Simulation summary

When SnGeSSe [P21/m] is calculated with r2SCAN+rVV10 (remark: doubtful), the conduction-band effective mass is 0.22 m₀.

We ran LDA on orthorhombic La₂Fe₄AsPN₂ [Amm2] (remark: doubtful: it includes the strain energy of another functional's geometry) and found that its formation energy per atom is -0.8 eV atom⁻¹.

When the (001) surface of Au5Ag6Zn [Immm] (18.1 Å film) is calculated with PBEsol, the electron work function is 4.7 eV.

We ran vdW-DF2 on rhombohedral MgPb₄S₂Se₃(11-20) surface [R3m] (8.3 Å thick) (remark: doubtful: the cells may differ in a second way, such as a distortion that only some of them made, so their differences needn't come from the stated change) and found that its electron affinity χ is 3.4 eV.

We ran PBEsol on the (110) surface of Co2Si [Pnma] (7.3 Å film) and found that its theoretical VBM–CBM gap is 0.0 eV. Experimentally, bulk Co2Si (Pnma) has a band gap of 0 eV (metallic, no gap).

We ran LDA+U on trigonal LiCrSe₂(10-10) surface [P-3m1] (9.5 Å thick) and found that its largest local magnetic moment (spin contribution) is 3.368 μ_B.

We ran GAM on the (10-10) surface of CaVGe3 [P63/mmc] (21.3 Å film) (remark: doubtful: it includes the strain energy of another functional's geometry) and found that its surface energy σ is 0.6 J/m^2.

When a neutral vacancy on the Ba sublattice (V_Ba) (8-fold site) in tetragonal Ba₃CaMg₂ [P4/mmm] (calculated in a cell of 24 atoms) is calculated with HSE06, the density of electronic states g(E) within roughly 0.4 eV on either side of the Fermi level is 1.025 states/eV per atom.

We ran HSE06 on neutral antisite Hf on the Ag sublattice (Hf_Ag) in tetragonal HfRh₂Ag [P4/mmm] (32-atom supercell, referenced to the pure elements) (remark: doubtful: it includes the strain energy of another functional's geometry) and found that its formation energy E_f is -2.7 eV.

When a neutral Sn-on-Ge antisite (site 2 of 4) in SnSi5C2Ge4 [P1] (24-atom cell) is calculated with PBEsol (remark: doubtful: the cells may differ in a second way, such as a distortion that only some of them made, so their differences needn't come from the stated change), the density of electronic states g(E) within roughly 0.4 eV on either side of the Fermi level is 0.214 states/eV per atom.

When a Cr dopant on a Si site (Cr_Si) in tetragonal Ag₄SiO₄ [P4₂/n] (1 out of 4) is calculated with PBEsol, the substitutional energy is 3.0 eV.

When a neutral vacancy on the Mo sublattice (V_Mo) in orthorhombic TiMo₂Ge₆ [C222] (36-atom supercell, referenced to the pure elements) is calculated with r²SCAN, the formation energy E_f is 1.8 eV.